Compound	Symmetry	System	Functional	Remark	Result
MnCo4Ga3	R-3m	Ge substituting for Ga (14-fold site), 1 in 12	r2SCAN meta-GGA	doubtful: it includes the strain energy of another functional's geometry	ΔE_sub 0.00 eV
HfTi2Te6	P-31m	free-standing 2D crystal, 2 layers	rVV10	-	WF 4.99 eV
Ta3V2C5	-	slab cut parallel to the (100) plane, about 9 Å thick ({211} on the underlying cubic axes), with W for the outermost Ta	v2-sregTM	-	mean density of states in a window of roughly ±0.2 eV centred on E_F 0.442 states/eV per atom
Au8In	C2/m	(100) surface, 17.2 Å film	r2SCAN meta-GGA	-	calculated E_g 0.00 eV
TaSn3S4Se4	Pm	-	optB88-vdW	-	mean density of states in a window of roughly ±0.4 eV centred on E_F 0.244 states/eV per atom
La2Cl5At	Pm	neutral At vacancy defect (v_At), 32-atom cell	HSE06 hybrid DFT	doubtful: this method may have relaxed the cell to another structure than the given one	calculated max. energy gap near E_F 2.674 eV; calculated gap between the highest occupied and lowest unoccupied levels 1.026 eV
Nb2Al3	Fdd2	Zn substituting for Al (Zn_Al) (10-fold site), 1 in 18	AM05	-	mean density of states in a window of roughly ±0.4 eV centred on E_F 0.519 states/eV per atom
Sc3Ru2Pt	-	(101) film, about 12 Å thick ({310} on the underlying cubic axes)	r2SCAN meta-GGA	-	WF 3.31 eV